Computed values

Crystal; Symmetry; Functional; Resistivity times mean free path along worst axis [×10⁻¹⁶ Ω m²]
monoclinic PdBaSi4; C2/m; DFT (r2SCAN); 101
rhombohedral Zn2V5C3; R-3m; DFT (r2SCAN); 39.5
rhombohedral AuAg8Te6; R-3; r²SCAN+rVV10; 300
orthorhombic Zn5Cu2Sr; Immm; DFT (r2SCAN); 13.4